First-principles data

At the DFT-HSE06 level, Ca$_{2}$BeReN$_{4}$ (I-4, tetragonal) shows a computed least direct gap of 0.81 eV. According to DFT-HSE06, KNbS2 (P63/mmc) has a computed least direct gap of 1.65 eV.